{"formula": "monoclinic Cu3(SeO3)2F2", "sg": "No. 12", "xc": "r²SCAN+U+rVV10", "computed least direct gap [eV]": 2.28}
{"formula": "tetragonal K2PdF5", "sg": "No. 123", "xc": "HSE06", "computed least direct gap [eV]": 3.02}
{"formula": "orthorhombic Ga2GeO5", "sg": "No. 58", "xc": "HSE06", "computed least direct gap [eV]": 4.51}
{"formula": "Sr2PtO3", "sg": "Immm", "xc": "HSE06", "computed least direct gap [eV]": 2.54}